{"formula": "ordered Ge0.25Si0.75", "sg": "R3m, no. 160", "case": "under biaxial strain of +1.6% in the (0001) plane", "xc": "PBE0", "theoretical band-gap energy [eV]": 1.65}
{"formula": "cadmium tin phosphide (CdSnP2)", "sg": "I-42d, no. 122", "case": "same cell size and shape as ZnSnP2", "xc": "HLE16", "theoretical band-gap energy [eV]": 1.61, "experiment": "unstrained CdSnP2 (chalcopyrite, I-42d): band gap 1.17 eV (direct, lowest interband transition A)"}
{"formula": "LiSc2NbO6", "sg": "R3, no. 146", "xc": "HSE06", "theoretical band-gap energy [eV]": 5.54}
{"formula": "CsMgCuSe2", "sg": "Cmme, no. 67", "xc": "LDA", "theoretical band-gap energy [eV]": 2.10}
{"formula": "MgScZr", "sg": "I4mm, no. 107", "xc": "HSE06", "theoretical band-gap energy [eV]": 0.00}
{"formula": "B6P2AsSb3", "sg": "P3m1", "xc": "r²SCAN", "theoretical band-gap energy [eV]": 0.34}
{"formula": "K5AuCl4", "sg": "C2/m", "xc": "GW (G₀W₀@HSE06)", "theoretical band-gap energy [eV]": 5.97}
{"formula": "AuS2Cl", "sg": "C222_1, no. 20", "case": "same cell size and shape as AuS2Br", "xc": "r²SCAN+D4", "theoretical band-gap energy [eV]": 1.33}
{"formula": "Lu2C3N6", "sg": "R-3c, no. 167", "xc": "HSE06", "theoretical band-gap energy [eV]": 5.43}
{"formula": "Mn2AsPSe8", "sg": "P-1, no. 2", "xc": "PBEsol+DMFT", "theoretical band-gap energy [eV]": 0.00}
{"formula": "MgAl2Se4", "sg": "P-42m, no. 111", "xc": "LDA", "theoretical band-gap energy [eV]": 1.93}
{"formula": "BaPt2In2", "sg": "I4/mmm", "xc": "AM05", "theoretical band-gap energy [eV]": 0.00}
{"formula": "LaRhAl5", "sg": "P4/mmm, no. 123", "xc": "HSE06", "theoretical band-gap energy [eV]": 0.00}
{"formula": "ordered Ga0.5Al0.5BP2", "sg": "Pm, no. 6", "case": "under biaxial strain of -0.8% in the (100) plane", "xc": "r²SCAN", "theoretical band-gap energy [eV]": 0.70}
{"formula": "SnPbSeTe", "sg": "P6_3mc, no. 186", "xc": "GW (G₀W₀@r²SCAN)", "theoretical band-gap energy [eV]": 1.04}
{"formula": "Na2AcScSe4", "sg": "P2/m, no. 10", "xc": "r²SCAN", "theoretical band-gap energy [eV]": 2.01}